First-principles data

With DFT-r2SCAN, we obtain for cobalt aluminide (CoAl) (Pm3̄m) (pure shear stress on the (110) plane in the [11̄1] direction) (remark: run without spin, though a magnetic state lies lower at the highest stress) a volume change (at 21% shear strain) of 2.0 %, a volume change (at 24.5% shear strain) of 2.5 %, a volume change (at 28% shear strain) of 3.0 % and a volume change (at 31.5% shear strain) of 3.4 %.

Calculations on W substituting for Al at the Σ5 (210)[001] symmetric tilt grain boundary in NiAl with the CsCl structure (one impurity atom per 0.73 nm²) with RPBE (remark: not checked against measurements) yield a Rice-Wang change in the work of separation per solute atom (negative if embrittling) (solute left where the cleavage finds it) of 1.02 eV.

Calculations on a Si atom (bonded to 4 O at 1.58 to 1.70 Å; 2.3 Å from the defect's centre; 0.9 Å into the amorphous SiO2 from the interface) at interstitial H (charge +1; 1.7 Å into the amorphous SiO2 from the interface) in a stack of a-Hf₀.₅Zr₀.₅O₂/a-SiO₂ stack with PBEsol ΔSCF on HSE06 geometries (remark: atoms' shifts narrowly missed their lab check; one small model of the interface; the frozen core made Si's shifts 12% too large in test molecules) yield a core-level Si 2p binding-energy shift (relative to the same atom without the defect) of 0.96 eV, an initial-state part of the Si 2p shift (relative to the same atom without the defect) of 0.90 eV and a final-state (screening) part of the Si 2p shift (relative to the same atom without the defect) of 0.06 eV.

With LDA on r²SCAN+rVV10 geometries, we obtain for a polar Pca2_1 Hf₀.₅Zr₀.₅O₂(001) slab between the O faces of two IrO₂(100) electrodes shorted together (8 cation planes thick, ordered alloy, rutile IrO2 strained to fit the film, abrupt single-domain model, polarization counted from cubic fluorite, with 1/2 O added for each outermost cation at its top interface, polarized toward the top interface) (remark: not checked against measurements; an electrode reconstructed) an out-of-plane electric field in the film (negative if it opposes the polarization) of 3.8 MV/cm.

With DFT-r2SCAN, we obtain for Ni_i at the 90° In-core Shockley partial in indium phosphide (InP) (F4̄3m) (Burgers vector 1/6⟨112⟩, line along ⟨110⟩, glide plane (111), core structure: glide set, with the double-period reconstruction, one defect per 16.7 Å of line) (remark: this method missed its lab check in Si; the clean core has a lower form, which was corrected for; includes the potential of a charged line, which depends on the cell) a binding energy to the dislocation (positive if they attract, charge +1) of 1.18 eV.

Calculations on a palladium-on-niobium substitution (Pd_Nb) in niobium nitride (NbN) (P6̄m2) with DFT-r2SCAN yield a Bader charge of Pd of 0.03 e, a magnetic moment of Pd of 0 μB, a relaxation volume of 0.5 Å³, a shortest Pd-N distance of 2.38 Å and a shortest Pd-Nb distance of 2.80 Å.

With r²SCAN on r²SCAN+rVV10 geometries, we obtain for N-doped γ-InSe (space group R3m), 6.25% N on the Se sublattice, 1.1×10²¹ cm⁻³ (bulk layered host, neutral dopant superlattice, site next to 3 In on the +z side of its layer, pristine r2SCAN+rVV10 lattice constants, dopant site symmetry 3m, without spin-orbit coupling) (remark: not checked against measurements; another form is close in energy, and other methods may prefer it; its carriers are neither clearly free nor bound; the valence band edge is ill-defined) a theoretical mean energy of the minority-spin impurity band in the gap (above the valence band edge) of 0.25 eV, a theoretical bottom of the minority-spin impurity band in the gap (above the valence band edge) of -0.05 eV, a theoretical top of the minority-spin impurity band in the gap (above the valence band edge) of 0.35 eV, a filling of the minority-spin impurity band in the gap of 1 %, a share on N of the minority-spin impurity band in the gap of 41 % and a share on N's neighbors of the minority-spin impurity band in the gap of 9 %.

Calculations on gaseous AsBr2 (name: arsenic dibromide) with binary-encounter-Bethe (BEB) theory on G0W0 levels//ωB97X-D3(BJ) (remark: not checked against measurements) yield a total electron-impact ionization cross section at 10 eV of 0.175 Å², a total electron-impact ionization cross section at 12 eV of 0.955 Å², a total electron-impact ionization cross section at 15 eV of 3.28 Å², a total electron-impact ionization cross section at 20 eV of 6.56 Å², a total electron-impact ionization cross section at 30 eV of 10.4 Å² and a total electron-impact ionization cross section at 50 eV of 12.7 Å².

Calculations on Sn-alloyed polar Pca2₁ Hf₀.₅Zr₀.₅O₂ with Sn on 6.25% of cation sites (film constrained in plane to the (111) net of the polar phase, biaxially strained by +2%, own lowest-energy orientation, alloy modeled by one Hf₁₅Zr₁₅Sn₂O₆₄ SQS) with r²SCAN+rVV10 yield a volume per cation site of 34.33 Å³ and a mean in-plane stress (positive if tensile) of 5.8 GPa.

With DFT-r2SCAN, we obtain for an O atom (bonded to 3 In and 1 Ga; 3.43 Å from the defect) at an O vacancy holding one H (charge -1; as H on metal; the missing O was bonded to 2 In and 2 Ga; nearest metals In at 1.6 Å, In at 2.0 Å, Ga at 2.2 Å, Ga at 3.0 Å and Ga at 3.3 Å) in indium gallium oxide (amorphous, 2 In per 1 Ga) (remark: such values missed their lab check; a learned potential made the glass; it may ionize in a larger cell; metals trap two of the electrons, and in HSE06 such forms are almost never as stable as charge +1; includes a lasting rearrangement of the glass) a quadrupole coupling C_Q of ¹⁷O of -2.05 MHz and a field-gradient asymmetry η of 0.46.

Calculations on the aqueous cleavage of the Si-Si bond of SiH2(SiH3)-SiH3 (a cluster model of silicon) by F⁻ (6 further explicit waters, etchant at 1 mol/L, associative path) with PBE0-D3(BJ)/SMD//B3LYP-D4 (remark: this method missed its lab check; no saddle was found, so a constrained structure stands in for it) yield a Gibbs energy of the second transition state relative to the separated reactants (Si-Si breaks, 25 °C) of 99.1 kJ/mol and a Gibbs energy of the third transition state relative to the separated reactants (Si-O forms, 25 °C) of 108.9 kJ/mol.

Calculations on adsorbed N₂ on Ru(0001) bearing 0.6 preadsorbed 4-isopropyltoluene (p-cymene) molecules per nm² (1.59 nm² cell, cymene: p-cymene) with rev-vdW-DF2 (remark: this method missed its lab check on clean surfaces) yield an adsorption energy (negative if bound) of -0.75 eV.

Calculations on an O atom (bonded to 1 In and 2 Ga; 2.72 Å from the defect) at an O vacancy holding one H (charge -1; as H on metal; the missing O was bonded to 1 In, 1 Ga and 1 Zn; nearest metals Zn at 2.2 Å, Ga at 2.2 Å, In at 2.5 Å, Ga at 2.8 Å and Zn at 3.1 Å) in amorphous InGaZnO_x (In/Ga/Zn molar ratio 1/4/1) with DFT-r2SCAN (remark: such values missed their lab check; a learned potential made the glass; it may ionize in a larger cell; metals trap two of the electrons, and in HSE06 such forms are almost never as stable as charge +1) yield a quadrupole coupling C_Q of ¹⁷O of 4.79 MHz and a field-gradient asymmetry η of 0.56.

With B3LYP-D4/C-PCM with no outer waters, we obtain for [Au(SO₄)(OH)]2- (solvent: water) (linear, singlet, ligand bound by 1 sulfuryl O; ligand, in any protonation state: sulfate) a highest harmonic wavenumber of 3783 cm-1.

Calculations on an O atom (bonded to 3 Ga; 2.72 Å from the defect) at an O vacancy (charge +2; the missing O was bonded to 3 Ga; nearest metals Ga at 2.0 Å, Ga at 2.2 Å, Ga at 2.6 Å, Ga at 3.1 Å and Ga at 3.4 Å) in am-Ga₂O₃ with HSE06 on r²SCAN geometries (remark: such values missed their lab check; a learned potential made the glass) yield a quadrupole coupling C_Q of ¹⁷O of 7.10 MHz.

With r²SCAN with semicore states, we obtain for an O atom (bonded to 1 In and 2 Ga at 1.83 to 2.25 Å) in amorphous InGaZnO_x (In/Ga/Zn molar ratio 1/3/6) (no defects, quench #5) (remark: such values missed their lab check; a learned potential made the glass) a quadrupole coupling C_Q of ¹⁷O of 4.83 MHz.

Calculations on an O atom (bonded to O, and to W of the surface) of intact adsorbed O2 on bare W(110) surface (at a coverage of 0.88/nm²) with PBEsol ΔSCF on r²SCAN+rVV10 geometries (remark: its lab check passed, but had no case like this; at best metastable, as a reacted form is lower) yield a core-level O 1s binding energy (from the Fermi level, calibrated to one measured line) of 532.79 eV.

Calculations on the first intermediate for Ti-O bond breaking with aqueous HF₂⁻ as the etching species (TiO₂ represented by the Ti(OH)₃-OTi(OH)₃ cluster) (no further explicit waters, etchant at 1 mol/L, a path on which the metal first binds the new group; at this point: with the bond whole and a new group other than water on the metal) with ωB97M-V/SMD//B3LYP-D4 yield a Ti-O Wiberg bond order (bond to the leaving group) of 0.94, an intrinsic atomic orbital charge on the central Ti of 1.54 e, an intrinsic atomic orbital charge on the leaving O of -0.77 e and a Ti-F Wiberg bond order (new bond) of 0.74.

With DFT-HSE06, we obtain for a potassium-on-gallium substitution (K_Ga) in ordered Ga₀.₁₂₅Al₀.₈₇₅N (Cm) (chemically ordered alloy, elemental reservoirs (Δμi = 0 for all species)) (remark: not checked against measurements) a formation energy with Fermi level in mid gap of 6.73 eV, a most stable charge with Fermi level in mid gap of -2 e, a formation energy with Fermi level at valence band top (charge +2) of 6.45 eV, a formation energy with Fermi level at valence band top (charge +1) of 6.95 eV, a formation energy with Fermi level at valence band top (charge 0) of 8.12 eV and a formation energy with Fermi level at valence band top (charge -1) of 9.77 eV.

Calculations on an O atom (bonded to 3 Ga; 2.00 Å from the defect) at an O vacancy (charge +2; the missing O was bonded to 3 Ga; nearest metals Ga at 2.0 Å, Ga at 2.2 Å, Ga at 2.3 Å, Ga at 3.2 Å and In at 3.5 Å) in indium gallium oxide (amorphous, 1 In per 1 Ga) with HSE06 on r²SCAN geometries (remark: such values missed their lab check; a learned potential made the glass) yield a quadrupole coupling C_Q of ¹⁷O of 5.15 MHz.

With DFT-PBEsol, we obtain for the band of the Ge-B stretch of BH2 bonded to Ge and Si (mixed with the bend of SiH bonded to B and two Si; skeletal bend at SiH bonded to B and two Si; the lower in wavenumber of 2 such; one mode per cell) at the reacting site after the step BH3(g) → BH2* + H* (at the two atoms of one dimer (bare Si and bare Ge)) on (2×1) Si(001) with H termination everywhere else (computational cell 2.4 nm² in area) (remark: not checked against measurements; other bonds also changed, which the equation doesn't show; the product may have lower forms; rough, from few k-points) an infrared intensity (per cell, summed over both in-plane directions) of 71 km/mol.

Calculations on gaseous SiMe3(OCH2CF3) (name: trimethyl(2,2,2-trifluoroethoxy)silane) with G0W0@ωB97X-D3(BJ)//ωB97X-D3(BJ) (remark: not checked against measurements) yield a binding energy of occupied level 18 (counted from the highest, with levels of like energy grouped) of 20.2 eV, a binding energy of occupied level 19 (counted from the highest, with levels of like energy grouped) of 22.3 eV, a binding energy of occupied level 20 (counted from the highest, with levels of like energy grouped) of 22.3 eV, a binding energy of occupied level 21 (counted from the highest, with levels of like energy grouped) of 23.2 eV, a binding energy of occupied level 22 (counted from the highest, with levels of like energy grouped) of 25.0 eV and a binding energy of occupied level 23 (counted from the highest, with levels of like energy grouped) of 31.7 eV.

Calculations on a Zn atom (bonded to 4 O at 1.89 to 2.14 Å) in amorphous InGaZnO_x (In/Ga/Zn molar ratio 2/3/1) (no defects, quench #4) with r²SCAN with semicore states (remark: such values missed their lab check; a learned potential made the glass) yield a quadrupole coupling C_Q of ⁶⁷Zn of 36.2 MHz.

With rev-vdW-DF2, we obtain for the SiH₃CH₃* → SiH₂CH₃* + H* reaction on CO-precovered (6.2 CO/nm²) RuSi(110) of CsCl type with Ru/Si termination (slab area 0.97 × 10⁻¹⁴ cm² per cell) (remark: this method missed its lab check on clean surfaces' barriers; it may split as it lands) an activation barrier from the adsorbed reactant of 0.66 eV.

Calculations on GeH₄ on hydroxylated bixbyite In₂O₃(111) with 3.4 bridging OH per nm² (molecularly adsorbed at 0.56 per nm²) with r²SCAN+rVV10 (remark: not checked against measurements) yield an adsorption energy (negative if bound) of -0.41 eV.

Calculations on the reaction Ga(CH3)3(g) + NH2* → NH(Ga(CH3)2)* + CH4(g) (exchange with a surface group; the two bonds swap partners) at a surface Al atom on otherwise clean AlN(101̄0) surface (H on an adjacent N, 1.23 nm² surface cell) with rev-vdW-DF2//r²SCAN+rVV10 (remark: not checked against measurements; includes a rearrangement after desorption; other bonds change too; the reference surface relaxed to a lower form; the surface rearranged as it relaxed) yield a desorption energy of the gaseous product of -0.46 eV.

With one-shot HSE06 on r²SCAN+rVV10 orbitals and geometries, we obtain for a free-standing TiO₂(110) thin film (rutile, P42/mnm, 6 cation layers) (bare 2×1 supercell of 38 Å² with 1 Si substituting for Ti, dopants at mid-film) (remark: not checked against measurements; the k-mesh can miss a band edge) an ionisation energy (face with the higher vacuum level) of 8.31 eV and an ionisation energy (face with the lower vacuum level) of 8.14 eV.

With DFT-HSE06, we obtain for the beryllium–arsenic complex (Be_Ga–As_Ga) in ZB gallium arsenide (lowest-energy structure taken separately for each charge) a transition level above the valence band top at a hydrostatic volume change of -1.5% (0/-1) of 1.081 eV, a transition level above the valence band top at a hydrostatic volume change of +1.5% (0/-1) of 1.031 eV, a transition level above the valence band top at -2% biaxial strain in the (001) plane in the most favourable orientation (0/-1) of 0.998 eV, a transition level above the valence band top at +2% biaxial strain in the (001) plane in the most favourable orientation (0/-1) of 0.867 eV, a transition level above the valence band top at -1% strain under uniaxial stress along [110] in the most favourable orientation (0/-1) of 0.997 eV and a transition level above the valence band top at +1% strain under uniaxial stress along [110] in the most favourable orientation (0/-1) of 1.004 eV.

With transition-state theory on HSE06-D3(BJ)//r²SCAN+rVV10, we obtain for the reaction O-H* + ZnMe2 → O-ZnMe* + CH4 (first ligand exchange) on α-cristobalite SiO2(101) with 4.9 single silanols per nm² (1.63 nm² cell) (remark: r2SCAN+rVV10 missed its lab check on barriers) a log10 of the rate of crossing the barrier in s⁻¹ (from the gas at 1 Torr, per free site, 100 °C) of 0.1, a log10 of the rate of crossing the barrier in s⁻¹ (from the gas at 1 Torr, per free site, 200 °C) of 0.3, a log10 of the rate of crossing the barrier in s⁻¹ (from the gas at 1 Torr, per free site, 300 °C) of 0.5, a log10 of the rate of crossing the barrier in s⁻¹ (from the gas at 1 Torr, per free site, 400 °C) of 0.6, a log10 of the rate constant of crossing the barrier in s⁻¹ (from the adsorbed state, 100 °C) of 4.9 and a log10 of the rate constant of crossing the barrier in s⁻¹ (from the adsorbed state, 200 °C) of 6.5.

Calculations on an α-In2Se3-type monolayer of GaInTe3 (Te-Ga-Te-In-Te from the bottom) (relaxed from a polar start, fourfold metal below and sixfold above) with DFT-PBEsol (remark: not checked against measurements) yield a valence band maximum relative to the vacuum above of -5.302 eV and a conduction band minimum relative to the vacuum above of -5.116 eV.

Calculations on the reaction NH3(g) + Cl* → NH2* + HCl(g) (exchange with a surface group; the molecule's H atom bonds to the surface group's Cl atom, and the rest of the molecule stays on the surface) at a surface In atom on H-passivated InN(0001), except at the reaction site (0.75 ML H coverage, H on an adjacent In, 1.30 nm² surface cell) with rev-vdW-DF2//r²SCAN+rVV10 (remark: not checked against measurements; a lower path may exist; no saddle was found) yield an activation barrier (from the adsorbed state) of 2.37 eV.

Calculations on one impact of a neutral 35 eV Ar atom on Mo(110) covered by a half-monolayer O adlayer in threefold hollows, (2×1) periodicity (incident along the normal, on a line that passes 0.97 Å from Mo 0.1 Å below the top and 1.70 Å from Mo at the top, slab at 0 K, depths below the host's highest atom, negative above it) with r²SCAN molecular dynamics (remark: one trajectory, not a mean) yield a kinetic energy of the slab (at 136.6 fs) of 5.92 eV and a kinetic energy of the slab (at 346.6 fs) of 6.73 eV.